First-principles data

Compound, Space group, System, Method, Remark, Result
Lu, P63/mmc, -, DFT (PBEsol), -, lowest ω_opt(Γ) (< 0 if imaginary) 73.30 1/cm
CsTlSnF6, P3m1, -, SevenNet-l3i5 (machine-learned potential), -, lowest ω_opt(Γ) (< 0 if imaginary) 30.56 1/cm
Ti3Nb2C2N3, R3m, -, MACE-MPA-0 (machine-learned potential), -, lowest ω_opt(Γ) (< 0 if imaginary) 77.37 1/cm
Sn2TiS3Se3, P3m1, -, MACE-MPA-0+D3(BJ) (machine-learned potential), -, lowest ω_opt(Γ) (< 0 if imaginary) 22.14 1/cm
GaAl6As7, I-4m2, -, PET-OMat-S+D3(BJ) (machine-learned potential), -, lowest ω_opt(Γ) (< 0 if imaginary) 51.91 1/cm
BN, -, "sheet, +1% biaxial strain in its plane", non-SCC DFTB+LJ (tight binding), -, lowest ω_opt(Γ) (< 0 if imaginary) 709.9 1/cm
WPtS2Te2, Cm, -, PET-MAD-S 1.6 (machine-learned potential), -, lowest ω_opt(Γ) (< 0 if imaginary) 54.23 1/cm
MoSTe, -, "two-dimensional structure, biaxially strained in plane by +3%", PET-MAD-S 1.6 (machine-learned potential), -, lowest ω_opt(Γ) (< 0 if imaginary) 155.4 1/cm
MgGaAlSe4, I-4, -, DFT (r2SCAN), -, "lowest ω_opt(Γ) (< 0 if imaginary) 83.07 1/cm; relative permittivity ε_r (electronic contribution, averaged over directions) 5.343; long-wavelength index of refraction (isotropic average) 2.312; optical anisotropy Δn (n_e − n_o) 0.058"
FeCl2, R-3m, -, rev-vdW-DF2, -, lowest ω_opt(Γ) (< 0 if imaginary) 147.9 1/cm
Al5P3As2, I-4m2, -, DFT (PBEsol), -, lowest ω_opt(Γ) (< 0 if imaginary) 79.44 1/cm; long-wavelength index of refraction (isotropic average) 2.962
Y2TlAs3, P-6m2, -, PET-MAD-S 1.6 (machine-learned potential), -, lowest ω_opt(Γ) (< 0 if imaginary) 49.01 1/cm
ordered Si0.5Ge0.5, P63mc, -, GFN1-xTB (tight binding), -, lowest ω_opt(Γ) (< 0 if imaginary) 46.51 1/cm
MgZn2Te3, Cm, uniaxial strain ε = +3% along [100], DFT (PBEsol), -, lowest ω_opt(Γ) (< 0 if imaginary) 37.74 1/cm
Co4TaZrSi4, C2/m, -, MACE-MPA-0 (machine-learned potential), -, lowest ω_opt(Γ) (< 0 if imaginary) 56.16 1/cm
AgY3S3TeSe, P-6, -, SevenNet-0 (machine-learned potential), -, lowest ω_opt(Γ) (< 0 if imaginary) 25.74 1/cm
galena (PbS), Fm-3m, -1.5% (001) biaxial strain, optB86b-vdW, -, lowest ω_opt(Γ) (< 0 if imaginary) 66.54 1/cm
4H-Cu, -, "+1.5% uniaxial deformation along [11-20], cell otherwise fixed", DFT (LDA), -, lowest ω_opt(Γ) (< 0 if imaginary) 82.84 1/cm
GaScN2, P3m1, on the lattice of GaAlN2, DFT (PBE), -, "lowest ω_opt(Γ) (< 0 if imaginary) 116.7 1/cm; relative permittivity ε_r (electronic contribution, averaged over directions) 6.292; long-wavelength index of refraction (isotropic average) 2.508; optical anisotropy Δn (n_e − n_o) -0.025"
GaN, -, two-dimensional structure, PET-OMAD-S (machine-learned potential), -, lowest ω_opt(Γ) (< 0 if imaginary) 272.4 1/cm
ordered InSe0.5S0.5, -, two-dimensional structure, DFT (LDA), -, lowest ω_opt(Γ) (< 0 if imaginary) 40.11 1/cm
SC16 GaAs, -, -, GFN1-xTB (tight binding), -, lowest ω_opt(Γ) (< 0 if imaginary) 52.80 1/cm
CdSe, Fm-3m, uniaxial strain ε = +3.6% along [111], DFT (PBEsol), -, lowest ω_opt(Γ) (< 0 if imaginary) 98.54 1/cm
tetragonal PbTiO3, P4mm, +0.8% uniaxial strain along [110], PET-OMat-S+D3(BJ) (machine-learned potential), -, lowest ω_opt(Γ) (< 0 if imaginary) 89.39 1/cm
Sc2Si3N4O3, P-421m, -, MACE-MPA-0 (machine-learned potential), -, lowest ω_opt(Γ) (< 0 if imaginary) -121.6 1/cm
marcasite-type FeSe2, Pnnm, +2% (010) biaxial strain, SevenNet-l3i5 (machine-learned potential), -, lowest ω_opt(Γ) (< 0 if imaginary) 122.5 1/cm
ordered W0.5Mo0.5Se3, Amm2, -, PET-MAD-S 1.6 (machine-learned potential), doubtful: it relaxed to a cell whose proportions differ from the given one's by over 8%, lowest ω_opt(Γ) (< 0 if imaginary) -33.55 1/cm
RbYOTe, Pmm2, -2.25% (001) biaxial strain, PET-OMat-S+D3(BJ) (machine-learned potential), -, lowest ω_opt(Γ) (< 0 if imaginary) 34.32 1/cm
TiSiO4, Cmmm, using the SnSiO4 cell parameters, DFT (PBEsol), -, lowest ω_opt(Γ) (< 0 if imaginary) -140.5 1/cm
SiGeO4, Cmmm, "-2.25% biaxial strain in the (001) plane, other dimensions held", DFT (PBEsol), -, "lowest ω_opt(Γ) (< 0 if imaginary) 163.4 1/cm; relative permittivity ε_r (electronic contribution, averaged over directions) 3.781; long-wavelength index of refraction (isotropic average) 1.945"
ordered Cd0.5Zn0.5O, P3m1, +1.5% (0001) biaxial strain, PET-MAD-S 1.6 (machine-learned potential), -, lowest ω_opt(Γ) (< 0 if imaginary) 70.16 1/cm
Sr2PbSnF8, P4mm, -, PET-MAD-S 1.6+D3(BJ) (machine-learned potential), -, lowest ω_opt(Γ) (< 0 if imaginary) -33.97 1/cm